{"compound": "clean NiSi(010) surface (indexed in Pnma with b as the shortest axis)", "system": "surface Ni atom (bonded to 4 Si, and to F of the adsorbate; 0.1 Å above the adsorbate-free surface's top heavy atom) beside intact adsorbed WF6, adsorbed at a surface density of 0.89 × 10¹⁴ per cm²", "method": "RPBE ΔSCF on r2SCAN+rVV10 geometries", "remark": "its lab check passed, but had no case like this; the thin slab distorts; the surface is metastable, as it has a lower form; partly dissociated, with a bond stretched by over 18%; at best metastable, as a reacted form is lower", "Ni 2p3/2 chemical shift referenced to the substrate's own Ni 2p3/2 line [eV]": -1.01}